PET-OMat-S (machine-learned potential) gives Ta2MoSi2 (No. 127) an incompressibility of 208 GPa.